Computed values

With HSE, we obtain for MgAlSbTe (R3m) a theoretical direct band gap of 2.15 eV. With r2SCAN, from the optical spectrum, we obtain for Li2AlGe (Fm-3m) a Drude plasma frequency of 7.43 eV. Calculations on zinc telluride (P6422) with r2SCAN with spin-orbit coupling yield a r2SCAN VBM valley splitting of 0.000 meV. Calculations on monoclinic Rb2KLuF6 with r2SCAN+rVV10 (remark: without LO-TO splitting) yield a highest optical phonon frequency at Γ of 490 1/cm.